At the DFT (r2SCAN) level, the (10-11) face of hexagonal YSi2 (thickness t = 10.4 Å) shows a theoretical bandgap of 0.00 eV. In experiments on bulk YSi2 (phase not stated), the band gap is 0 eV (metallic, no gap).
According to GAM, the (100) face of Ga5N2P2As in Imm2 (thickness t = 5.5 Å) has a theoretical bandgap of 0.25 eV.
According to DFT (LDA), the (101) surface of Sc2NiAl4Ge2 in I4/mmm (7.8 Å film) has a theoretical bandgap of 0.00 eV.
According to BEEF-vdW, an isolated sheet of PtSSe in P-3m1 (layer number N = 1) has a theoretical bandgap of 1.51 eV.
At the hybrid DFT (HSE06) level, a (110) film of Sr3CaZn2 (about 8 Å thick, with Ba for the outermost Ca) shows a theoretical bandgap of 0.00 eV.
According to r2SCAN+rVV10, the (110) face of WNi3Zn2 in P4/mmm (thickness t = 11.3 Å) has a theoretical bandgap of 0.00 eV.
According to HSE12s, Y3C in Immm has a theoretical bandgap of 0.00 eV.
According to HSE03, a sheet of SiAsS in P-1 (4 layers) (remark: doubtful: the cell may not be fully relaxed) has a theoretical bandgap of 1.82 eV.
According to rSCAN, YAgSe2 in P-421m has a theoretical bandgap of 1.34 eV.
At the rVV10 level, Hf3ZrSeTe7 in Cm shows a theoretical bandgap of 0.00 eV.
According to hybrid DFT (HSE06), the (110) face of In2AlAs3 in Cmc21 (thickness t = 8.2 Å) has a theoretical bandgap of 2.05 eV.
At the DFT (r2SCAN) level, the (001) face of Ta5Nb6Pd in Immm (thickness t = 20.6 Å) shows a theoretical bandgap of 0.00 eV.
At the r2SCAN+SOC level, Zn2CuAg in Imma shows a theoretical bandgap of 0.00 eV.
According to HISS, the (11-20) face of MgCd3Se3Te in P3m1 (thickness t = 4.4 Å) has a theoretical bandgap of 3.50 eV.
According to HSEsol, the (100) surface of Ir2CoNi in I-4m2 (5.4 Å film) has a theoretical bandgap of 0.00 eV.
At the DFT (PBEsol) level, Nb4MoGe3 in I4/mcm shows a theoretical bandgap of 0.00 eV.
At the DD-RSH-CAM level, SnSi3O8 in P3 shows a theoretical bandgap of 8.87 eV.
At the DFT (PBEsol) level, CdAs4 in P21/c shows a theoretical bandgap of 0.00 eV.
At the DFT (PBEsol) level, the (11-20) face of NaLiTa2S4 in P-3m1 (thickness t = 8.3 Å) shows a theoretical bandgap of 0.00 eV.
At the hybrid DFT (HSE06) level, the (100) face of YWN3 in Ama2 (thickness t = 5.6 Å) shows a theoretical bandgap of 2.66 eV.
According to r2SCAN+D3(BJ)+SOC, the (100) face of Sc5SnBi4 in I4/m (thickness t = 9.4 Å) has a theoretical bandgap of 0.00 eV.
At the hybrid DFT (HSE06) level, the (100) face of Y3Te2Se in I4/mmm (thickness t = 8.4 Å) shows a theoretical bandgap of 0.00 eV.
According to hybrid DFT (HSE06), the (110) face of La5InSe4 in I4/m (thickness t = 13.7 Å) has a theoretical bandgap of 0.00 eV.
According to DFT (r2SCAN), a (100) film of Zn2Ge3O8 (about 10 Å thick (on the ordered crystal's own axes)) has a theoretical bandgap of 3.28 eV.